Si₂N₂O (Cmc2₁), Sc at the Si position, charge 0, spin 1/2, about C1 symmetry, nucleus: N with 2 Si at 1.66 to 1.68 Å and 1 Sc at 1.99 Å, 3.04 Å from the atom with the most spin; HSE06; isotropic hyperfine parameter A_iso of ¹⁴N 4.52 MHz; ¹⁴N anisotropic hyperfine constant b (A∥ = a + 2b) 1.97 MHz; e²Qq/h (¹⁴N) 1.34 MHz; asymmetry parameter of the electric-field-gradient (EFG) tensor 0.46; atomic spin population (Voronoi partitioning) 0.037 electrons; s-orbital spin population in the atom's PAW sphere 0.002 electrons
cubic BN, C at the N position adjacent to C at the N position, charge +1, spin 1/2, about C2v symmetry, nucleus: N with 4 B at 1.51 to 1.59 Å, 2.74 Å from the atom with the most spin, mean of 4 alike; r2SCAN on HSE06 geometries (remark: in a test radical the isotropic part was over 25% off the all-electron value); isotropic hyperfine parameter A_iso of ¹⁴N 1.73 MHz; ¹⁴N anisotropic hyperfine constant b (A∥ = a + 2b) 1.22 MHz
wurtzite AlN (P63mc), Ti on Al's site next to interstitial H, charge +1, spin 1/2, about Cs symmetry, nucleus: N with 3 Al at 1.88 to 1.89 Å and 1 Ti at 2.07 Å, 2.07 Å from the atom with the most spin; DD-PBE0 on HSE06 geometries (remark: this charge is never the stable one); isotropic hyperfine parameter A_iso of ¹⁴N -3.09 MHz; ¹⁴N anisotropic hyperfine constant b (A∥ = a + 2b) 1.47 MHz; e²Qq/h (¹⁴N) 0.25 MHz; atomic spin population (Voronoi partitioning) 0.029 electrons
monoclinic HfO₂, N at the O position adjacent to Sn at the Hf position, charge +2, spin 1/2, on the O site with 3 Hf at a mean 2.08 Å, about C1 symmetry, nucleus: N with 1 O at 1.39 Å and 2 Hf at 2.14 to 2.24 Å, part of the defect and with the most spin; PBEsol on HSE06 geometries; isotropic hyperfine parameter A_iso of ¹⁴N 21.9 MHz; ¹⁴N anisotropic hyperfine constant b (A∥ = a + 2b) 35.9 MHz; e²Qq/h (¹⁴N) -6.64 MHz; atomic spin population (Voronoi partitioning) 0.705 electrons
monoclinic ZrO₂ (P2₁/c), N at the O position adjacent to Sr at the Zr position, charge +2, spin 1/2, on the O site with 3 Zr at a mean 2.09 Å, about C1 symmetry, nucleus: N with 2 O at 1.34 to 1.36 Å and 2 Zr at 2.41 to 2.63 Å, part of the defect and with the most spin; DD-PBE0 on HSE06 geometries; isotropic hyperfine parameter A_iso of ¹⁴N 37.7 MHz; ¹⁴N anisotropic hyperfine constant b (A∥ = a + 2b) 39.5 MHz; e²Qq/h (¹⁴N) 4.95 MHz; atomic spin population (Voronoi partitioning) 0.635 electrons
β-Si₃N₄ (P6₃/m), Mg at the Si position adjacent to interstitial O, charge -1, spin 1/2, about Cs symmetry, nucleus: N with 2 Si at 1.64 to 1.65 Å and 1 Mg at 1.91 Å, 3.89 Å from the atom with the most spin; HSE06; isotropic hyperfine parameter A_iso of ¹⁴N 2.03 MHz; ¹⁴N anisotropic hyperfine constant b (A∥ = a + 2b) 0.69 MHz; e²Qq/h (¹⁴N) 1.61 MHz; asymmetry parameter of the electric-field-gradient (EFG) tensor 0.32; atomic spin population (Voronoi partitioning) 0.011 electrons; s-orbital spin population in the atom's PAW sphere 0.001 electrons
GaN, F at the N position adjacent to Mg at the Ga position, charge 0, spin 1/2, about C1 symmetry, nucleus: N with 4 Ga at 1.93 to 1.95 Å, 1.95 Å from the atom with the most spin; PBEsol on HSE06 geometries (remark: this charge is never the stable one); isotropic hyperfine parameter A_iso of ¹⁴N 31.1 MHz; ¹⁴N anisotropic hyperfine constant b (A∥ = a + 2b) 3.16 MHz; e²Qq/h (¹⁴N) -0.16 MHz; atomic spin population (Voronoi partitioning) 0.074 electrons
GaAs, Ga on the As site adjacent to N at the As position, charge 0, spin 1, about Cs symmetry, nucleus: N with 4 Ga at 2.04 to 2.06 Å, part of the defect, 3.96 Å from the atom with the most spin; PBEsol on HSE06 geometries (remark: the ground state is unsure); isotropic hyperfine parameter A_iso of ¹⁴N -0.44 MHz; ¹⁴N anisotropic hyperfine constant b (A∥ = a + 2b) -0.09 MHz; e²Qq/h (¹⁴N) -0.51 MHz; atomic spin population (Voronoi partitioning) -0.001 electrons
C (Fd3̄m), substitutional Ge dopant adjacent to a substitutional N dopant, charge 0, spin 1/2, about Cs symmetry, nucleus: N with 2 C at 1.43 Å and 1 Ge at 1.73 Å, part of the defect, 2.02 Å from the atom with the most spin; PBEsol on HSE06 geometries; isotropic hyperfine parameter A_iso of ¹⁴N 103 MHz; ¹⁴N anisotropic hyperfine constant b (A∥ = a + 2b) 9.52 MHz; e²Qq/h (¹⁴N) -3.63 MHz; atomic spin population (Voronoi partitioning) 0.183 electrons
ZrSiO4 (I41/amd), N on O's site next to N on O's site, charge -1, spin 1/2, about C1 symmetry, nucleus: N with 1 Si at 1.66 Å and 2 Zr at 2.04 to 2.19 Å, part of the defect, 2.76 Å from the atom with the most spin; HSE06 (remark: this charge is never the stable one); isotropic hyperfine parameter A_iso of ¹⁴N 10.6 MHz; ¹⁴N anisotropic hyperfine constant b (A∥ = a + 2b) 6.65 MHz; e²Qq/h (¹⁴N) 1.03 MHz; asymmetry parameter of the electric-field-gradient (EFG) tensor 0.55; atomic spin population (Voronoi partitioning) 0.128 electrons; s-orbital spin population in the atom's PAW sphere 0.005 electrons
HfSiO₄ (I4₁/amd), N at the O position adjacent to N at the O position, charge +1, spin 1/2, about C1 symmetry, nucleus: N with 1 N at 1.37 Å, 1 Si at 1.76 Å and 2 Hf at 2.25 to 2.39 Å, part of the defect, 1.37 Å from the atom with the most spin; DD-PBE0 on HSE06 geometries (remark: a lower, rearranged state exists); isotropic hyperfine parameter A_iso of ¹⁴N 11.5 MHz; ¹⁴N anisotropic hyperfine constant b (A∥ = a + 2b) 12.5 MHz; e²Qq/h (¹⁴N) 4.34 MHz; atomic spin population (Voronoi partitioning) 0.232 electrons
rutile SnO2 (P42/mnm), N on O's site next to N on O's site, charge +2, spin 1, about C1 symmetry, nucleus: N with 1 N at 1.28 Å and 3 Sn at 2.24 to 2.41 Å, part of the defect, 1.28 Å from the atom with the most spin; HSE06; isotropic hyperfine parameter A_iso of ¹⁴N 10.4 MHz; ¹⁴N anisotropic hyperfine constant b (A∥ = a + 2b) 12.0 MHz; e²Qq/h (¹⁴N) 1.15 MHz; asymmetry parameter of the electric-field-gradient (EFG) tensor 0.45; atomic spin population (Voronoi partitioning) 0.755 electrons; s-orbital spin population in the atom's PAW sphere 0.016 electrons
MgO, Ga at the Mg position adjacent to N at the O position, charge +1, spin 1/2, about C2v symmetry, nucleus: N with 1 Ga at 1.99 Å and 5 Mg at 2.17 to 2.22 Å, part of the defect and with the most spin; DD-PBE0 on HSE06 geometries; isotropic hyperfine parameter A_iso of ¹⁴N 15.8 MHz; ¹⁴N anisotropic hyperfine constant b (A∥ = a + 2b) 36.8 MHz; e²Qq/h (¹⁴N) 6.30 MHz; atomic spin population (Voronoi partitioning) 0.806 electrons
θ-Al2O3 (C2/m), N on O's site next to a vacancy of Al, charge -2, spin 1, on the Al site with 4 O at a mean 1.77 Å and the O site with 3 Al at a mean 1.83 Å, about Cs symmetry, nucleus: N with 2 Al at 1.93 Å, part of the defect and with the most spin; r2SCAN on HSE06 geometries (remark: in a test radical the isotropic part was over 25% off the all-electron value); isotropic hyperfine parameter A_iso of ¹⁴N 52.0 MHz; ¹⁴N anisotropic hyperfine constant b (A∥ = a + 2b) -21.2 MHz